| formula | space group | method | remark | mixing enthalpy with respect to R-3m HoCsSe2 and R-3m YCsSe2 [meV/atom] |
|---|---|---|---|---|
| Y2HoCs3Se6 | C2/m | DFT-r2SCAN | doubtful: it includes the strain energy of another functional's geometry | -0.604 |